First-principles data

According to r2SCAN meta-GGA, MnCoNi₁₄ [Amm2, no. 38] has a local magnetic moment on Mn of 3.45 Bohr magnetons and a local magnetic moment on Co of 1.95 Bohr magnetons.

At the r2SCAN meta-GGA level, the Mössbauer hyperfine parameters of 99Ru in VCr₂Ru₅ [Fmm2, no. 42] shows a site-averaged isomer shift δ_IS (rel. to Ru metal) of 0.09 mm/s.

According to r2SCAN meta-GGA, Zr₂TiNiPd₃As₄ [Pm, no. 6] has a mean Bader atomic volume of zirconium of 13.8 Å³, a mean Bader atomic volume of titanium of 10.5 Å³, a mean Bader atomic volume of nickel of 13.3 Å³, a mean Bader atomic volume of palladium of 18.2 Å³ and a mean Bader atomic volume of arsenic of 20.6 Å³.

According to r2SCAN+U, Na₃Mn(BO₃)(PO₄) [P2₁/m, no. 11] has an effective mass of holes in the b direction of 3.1 m₀.

According to r2SCAN meta-GGA, Y₄MgS₇ [Cm, no. 8] has a shear modulus of 38.6 GPa, a Young's modulus of 99.2 GPa, a Poisson's ratio of 0.29, a ρ of 3.78 g cm⁻³, a B of 76.8 GPa and an A^U of 0.35.

At the r2SCAN+rVV10 shifted to the HSE06 gap level, Ba₄Tb₂Cd₃S₁₀ [Cmc2₁, no. 36] shows an a-axis refractive index at 589 nm of 2.47, a n_b(589 nm) of 2.43 and a real part of the refractive index for E ∥ c at 589 nm of 2.45.

At the HSE06 hybrid DFT level, NaTlGa₂Cl₈ [R3̄, no. 148] shows a theoretical bandgap of 6.2 eV.

At the r2SCAN meta-GGA level, CuSnSeF [P4/nmm, no. 129] shows a valence-band separation E_v1 − E_v2 of 0.59 eV.

At the r2SCAN+rVV10 level, CaSc4Sb5 [Immm] shows an E_f of -1.1 eV atom⁻¹.

According to r2SCAN meta-GGA, PbCrTcO6 [P312] has an absolute local spin moment on Cr including SOC of 2.06 Bohr magnetons, an absolute local spin moment on Tc including SOC of 0.42 Bohr magnetons and a total spin magnetic moment with spin-orbit coupling of 3.00 μB per formula unit.

At the r2SCAN meta-GGA level, Sr₂Au₃Ga₄Si [P4̄m2, no. 115] shows a bandgap calculated with spin–orbit coupling (SOC) of 0.00 eV.

According to r2SCAN meta-GGA, TiPdAg [P4/nmm, no. 129] has a (ρλ)_max (worst transport axis) of 24.1 ×10⁻¹⁶ Ω m².

At the r2SCAN + SOC level, C₇H₆AgF₃N₄O₃S [P2₁, no. 4] shows a spin-orbit-induced spin splitting in the valence band of 0.00 meV, a coefficient α of the SOC-induced valence-band spin splitting of 0.06 eV Å and a CB spin splitting of 0.00 meV.

According to r2SCAN+U, NaFe(SO₄)F·2H₂O [P2₁/m, no. 11] has a principal EFG component V_zz at the S site of -1.81 ×10²¹ V/m², an asymmetry parameter of the electric field gradient at S of 0.61, a magnitude of C_Q(S) of 3.04 MHz, a max. NQR freq. (S) of 1.61 MHz, a principal EFG component V_zz at the F site of 5.76 ×10²¹ V/m² and an asymmetry parameter of the electric field gradient at F of 0.48.

At the r2SCAN meta-GGA level, Y₂IrPdIn₄ [Amm2, no. 38] shows a mean Bader atomic volume of yttrium of 16.7 Å³, a mean Bader atomic volume of iridium of 26.8 Å³, a mean Bader atomic volume of palladium of 23.4 Å³ and a mean Bader atomic volume of indium of 22.9 Å³.

According to r2SCAN meta-GGA, ZnO (zinc oxide) [R3m, no. 160] has a shear modulus of 41.8 GPa, a Young's modulus of 115 GPa, a Poisson's ratio of 0.37, a ρ of 5.72 g cm⁻³, a B of 150 GPa and an A^U of 0.33. As measured, ZnO (P63mc) has a shear modulus of 47 GPa, a Young's modulus of 123.5 GPa (bulk reference value, conventional grain size), a Poisson's ratio of 0.35 and a bulk modulus of 139.4 GPa (adiabatic). As measured, ZnO (phase not stated) has a density of 5.68 g/cm³ (single crystal, hexagonal, class 6mm).